Computed values

According to rev-vdW-DF2, the band of the O-H stretch of hydrogen-bonded OH bonded to Si (2 modes per cell) at the reacting site before the step Hf-O-H* + ZrCl4 → Hf-O-ZrCl3* + HCl (earlier: HfCl4 binds at O-H and loses Cl as HCl, then H2O replaces the grafted group's Cl with OH, releasing HCl (three times)) on α-cristobalite SiO2(101) with 4.9 single silanols per nm² (1.6 nm² cell) (remark: such values missed their lab check in r2SCAN+rVV10) has a harmonic wavenumber (intensity-weighted mean) of 3206 cm-1. At the HSE06 at r2SCAN's lattice level, the Hᵢ-Hᵢ complex in ferroelectric orthorhombic HfO₂ (charge 0, C1 symmetry, local vibrational mode: the 3rd highest of 4, mainly a rattling of the whole H2 molecule) shows a harmonic wavenumber of 979 cm-1. According to r2SCAN+rVV10, the band of the bend of CH bonded to two C (mixed with the bend of CH bonded to two C and Hf; the 7th highest in wavenumber of 7 such; 2 modes per cell) at the reacting site after the step O-H* + Hf(MeCp)2Me(OMe) → O-Hf(MeCp)2(OMe)* + CH4 on hydroxylated α-Al2O3(0001), with 15.3 bridging OH per nm² (1.4 nm² cell) (remark: such values missed their lab check in r2SCAN+rVV10; the product may have lower forms) has a harmonic wavenumber (intensity-weighted mean) of 744 cm-1. According to PBEsol at r2SCAN's lattice, the Al_Si-C_Si complex in beta-Si₃N₄ (charge -1, Cs symmetry, local vibrational mode: the 2nd highest of 2, in a phonon gap) (remark: its lab check passed, but had no case like this) has a harmonic wavenumber of 772 cm-1. At the r2SCAN+rVV10 level, the band of the bend of H bonded to Ge and Si (mixed with the bend of SiH bonded to three Si; the lower in wavenumber of 2 such; one mode per cell) at the reacting site after the step GeH3* → GeH* + H2(g) (at two bonded surface atoms (Si-GeH3 and Si-H)) on otherwise H-covered Si(110) (1.3 nm² cell) (remark: the product may have lower forms) shows a harmonic wavenumber of 644 cm-1 and a harmonic wavenumber with D in place of H of 470 cm-1. According to DFT (PBEsol), the band of the Sn-F stretch of F bonded to Sn (6 modes per cell) on fluorinated rutile SnO2(110), with 4.7 terminal F and 4.7 bridging F per nm² (1.3 nm² surface cell) (remark: such values missed their lab check in r2SCAN+rVV10) has a harmonic wavenumber (intensity-weighted mean) of 633 cm-1. According to DFT (PBEsol), the band of the rock of CH3 bonded to Si (mixed with the antisymmetric Si-C stretch of CH3 bonded to Si; the 3rd highest in wavenumber of 3 such; 2 modes per cell) at the reacting site after the step O-H* + SiMe3(NMe2) → O-SiMe3* + HNMe2 on hydroxylated wurtzite ZnO(0001), with 5.6 bridging OH per nm² (1.1 nm² cell) (remark: such values missed their lab check in r2SCAN+rVV10; the slab has an unscreened polarization field; the product may have lower forms) has a harmonic wavenumber (intensity-weighted mean) of 634 cm-1. According to RPBE at r2SCAN's lattice, the O_F-Vac_F complex in CaF₂ (space group Fm3̄m) (charge 0, C2v symmetry, local vibrational mode: the highest of 3) has a harmonic wavenumber of 514 cm-1.